ωB97M-V//ωB97X-D3(BJ) gives gaseous CH3OSi(CH3)2OSi(CH3)2OCH2 (remark: not checked against measurements) an EA (adiabatic, to the rearranged anion) of 1.51 eV.
B2GP-PLYP-D3(BJ)//ωB97X-D3(BJ) predicts that gaseous ZnEt(tBu) (name: (tert-butyl)(ethyl)zinc) (remark: not checked against measurements; the ion is at best metastable) has an electron affinity (adiabatic) of -0.36 eV and a VDE of the anion of 0.28 eV.
ωB97M-V//ωB97X-D3(BJ) predicts that gaseous GaPhCl (name: chloro(phenyl)gallium) (remark: not checked against measurements) has an electron affinity (adiabatic) of 2.22 eV.
B2GP-PLYP-D3(BJ)//ωB97X-D3(BJ) gives gaseous tfac (name: the neutral radical of the trifluoroacetylacetonato ligand) an electron affinity (adiabatic) of 3.57 eV.
B2GP-PLYP-D3(BJ)//ωB97X-D3(BJ) gives gaseous AlMe2(nPr) (name: dimethyl(propyl)aluminium) (remark: not checked against measurements; the ion is at best metastable) an electron affinity (adiabatic) of -0.06 eV and a VDE of the anion of 0.66 eV.
ωB97M-V//ωB97X-D3(BJ) predicts that gaseous GeHPh (name: hydrido(phenyl)germanium) (remark: not checked against measurements) has an electron affinity (adiabatic) of 1.06 eV.
r²SCAN-D4//ωB97X-D3(BJ) gives gaseous Co(MeCp)(CO)2 (name: dicarbonyl(methylcyclopentadienyl)cobalt) (remark: not checked against measurements; the double hybrid and the other functionals disagree) an electron affinity (adiabatic) of 0.60 eV and a VDE of the anion of 1.22 eV.
r²SCAN-D4//ωB97X-D3(BJ) gives gaseous TeCl2 (name: tellurium dichloride) (remark: this method's mean absolute error is over its lab check's limit) an electron affinity (adiabatic) of 2.81 eV.
r²SCAN-D4//ωB97X-D3(BJ) predicts that gaseous RuCp(dmpd) (name: (cyclopentadienyl)(2,4-dimethylpentadienyl)ruthenium) (remark: not checked against measurements; the ion is at best metastable) has an EA (adiabatic, to the rearranged anion) of -0.37 eV and a vertical detachment energy of the rearranged anion of 1.24 eV.
CCSD(T)//ωB97X-D3(BJ) gives gaseous AlCl3(NHMe2) (name: trichloro(dimethylamine)aluminium) (remark: not checked against measurements; the ion is at best metastable; a dipole-bound anion wouldn't show in this basis) an electron affinity (adiabatic) of -0.39 eV.
r²SCAN-D4//ωB97X-D3(BJ) predicts that gaseous SiHF2Cl (name: chlorodifluorosilane) (remark: this method's mean absolute error is over its lab check's limit; the ion is at best metastable) has an electron affinity (adiabatic) of 0.01 eV.
B2GP-PLYP-D3(BJ)//ωB97X-D3(BJ) predicts that gaseous GaH2(NEtMe) (name: (ethylmethylamido)dihydridogallium) (remark: not checked against measurements; the ion is at best metastable) has an electron affinity (adiabatic) of -0.09 eV and a VDE of the anion of 0.68 eV.
r²SCAN-D4//ωB97X-D3(BJ) predicts that gaseous NbI (name: niobium monoiodide) (remark: not checked against measurements; a ground state's spin is unsure) has an electron affinity (adiabatic) of 1.38 eV.
ωB97M-V//ωB97X-D3(BJ) predicts that gaseous CH3CHNC(CH3)NCH(CH3)2 (remark: not checked against measurements; the ion is at best metastable) has an electron affinity (adiabatic) of -0.02 eV.
PBE0-D3(BJ)//ωB97X-D3(BJ) gives gaseous SiF3I (name: trifluoroiodosilane) (remark: not checked against measurements) an electron affinity (adiabatic) of 0.84 eV and a VDE of the anion of 2.74 eV.
PBE0-D3(BJ)//ωB97X-D3(BJ) gives gaseous Ir(Me-amd)(cod) (name: (1,5-cyclooctadiene)(N,N'-dimethylacetamidinato)iridium) (remark: not checked against measurements; more diffuse functions might bind the anion more; the ion is at best metastable; a dipole-bound anion wouldn't show in this basis) an electron affinity (adiabatic) of -0.22 eV.